CsPdH3 (P6_3/mmc, #194) by MACE-MPA-0 (machine-learned potential) → mean atomic volume 17.3 Å³/atom